Calculated properties

P2O5-SiO2 glass with an atomic ratio Si:P of 8:1 (model composition Si32P4O74), reaction P=O + HCl → P(Cl)-OH of one molecule with one P=O bond, at one 1.45 Å bond picked for a low transition state, with the attacked P bonded to 4 O, and the double bond's O to 1 P, at the transition state
functional: r2SCAN+rVV10
remark: the glass is a bond-switching model; the highest of 2 saddles
Bader charge on the attacked P atom: 3.57 e
net Bader charge on the double-bond oxygen: -1.40 e
Bader charge of the chlorine from the molecule: -0.60 e
partial charge (Bader) on the transferred H: 0.68 e